Calculated properties

## H diffusion along the Σ9 (221)[1-10] symmetric tilt grain boundary in fcc Rh
GGA-PBEsol results
remark: the same calculation in r2SCAN missed its lab check
energy of the substitutional H above the most stable state of H there: 1.46 eV
energy of the interstitial H above the most stable state of H there: 0.00 eV

## transgranular (lattice) diffusion of H in fcc Ag
RPBE results
remark: the same calculation in r2SCAN missed its lab check
energy of the substitutional H above the most stable state of H there: 0.51 eV
energy of the interstitial H above the most stable state of H there: 0.00 eV

## H diffusion along the coincidence interface of Rh(111) with Al-terminated α-Al2O3(0001), 3:1 heterointerface supercell, azimuthal angle 30°, misfit strain of -2.2% and -2.2% accommodated in Al2O3
RPBE results
remark: the same calculation in r2SCAN missed its lab check; an idealized interface; the cell's two interfaces act on each other across the thin layer
energy of the substitutional H above the most stable state of H there: 0.49 eV
energy of the interstitial H above the most stable state of H there: 0.00 eV

## H diffusion along the coincidence interface of Ru(0001) with Ti-terminated TiN(111), 16:13 heterointerface supercell, azimuthal angle 13.9°, misfit strain of 0.3% and 0.3% accommodated in TiN
r²SCAN results
remark: this method missed its lab check; an idealized interface
energy of the substitutional H above the most stable state of H there: 1.59 eV
energy of the interstitial H above the most stable state of H there: 0.00 eV

## H diffusion in bulk bcc Mo
r²SCAN results
remark: this method missed its lab check
energy of the substitutional H above the most stable state of H there: 2.03 eV
energy of the interstitial H above the most stable state of H there: 0.00 eV